Simulation summary

Q: What does rev-vdW-DF2 give for CH<sub>3</sub>C(C)CHC(C)CH<sub>3</sub>(ads) → CH<sub>3</sub>C(C)CHC(C)CH<sub>2</sub>(ads) + H(ads) on the Ru(0001) surface?
A: The d(C–H) at the transition state for the bond being cleaved is 1.65 angstrom, the rigid-slab imaginary frequency at the first-order saddle point, given as a positive number is 961 cm^-1, the Bader charge on the adsorbate in the transition state (net) is -1.12 e and the ΔE<sub>ZPE</sub>‡ for the forward reaction is -0.18 eV.